DFT results

formula & symmetry & case & functional & remark & result \\
\hline
YGa$_3$Cu$_4$O$_8$ (yttrium gallium copper oxide) & C2/m & - & r2SCAN meta-GGA & doubtful & directional harmonic mean hole mass ⟨1/m$_h$*⟩⁻¹ 3.594 m_0 \\
BaEu$_2$NiO$_5$ (barium europium nickel oxide) & Immm & (100) surface, 5.7 Å film & r2SCAN meta-GGA & - & work function 3.51 eV \\
intermetallic Y$_2$Rh$_2$Zn & Immm & - & optB88-vdW & doubtful: it includes the strain energy of another functional's geometry & formation enthalpy -0.86 eV/atom \\
intermetallic Sc$_2$Pt$_5$Zn & Pbam & (100) surface, 11.1 Å film & r2SCAN meta-GGA & - & density of states N(E) averaged over approximately E$_F$ ± 0.2 eV 0.311 states/eV per atom \\
SrLa$_4$Te$_5$ (strontium lanthanum telluride) & I4/mmm & - & DFT (PBEsol) & - & bulk elastic modulus 56 GPa \\
Rb2YScS4 & - & (11-20) film, about 8 Å thick, with K for the outermost Rb & MS0 & - & IP 4.78 eV \\
BaSbAs & P21/m & - & DFT (PBEsol) & - & formation enthalpy -0.81 eV/atom \\
La$_4$SSe$_5$ & Immm & (100) surface, 6.5 Å film & DFT (PBEsol) & - & work function 4.08 eV \\
intermetallic Rh$_3$CuGa$_4$ & I4/mmm & - & DFT (PBEsol) & - & average volume per atom 13.5 Å3/atom \\
SrCa$_4$O$_5$ (strontium calcium oxide) & C2/m & - & r2SCAN meta-GGA & doubtful & conduction-band effective mass 0.56 m_0 \\
intermetallic TiAl$_5$ & Cmmm & point defect $\mathrm{H_{i}}^{0}$, 36-atom cell & DFT (PBEsol) & - & density of states N(E) averaged over approximately E$_F$ ± 0.4 eV 0.560 states/eV per atom \\
intermetallic MgZrIn$_6$ & P4/mmm & - & DFT (PBEsol) & - & density of states N(E) averaged over approximately E$_F$ ± 0.4 eV 0.459 states/eV per atom \\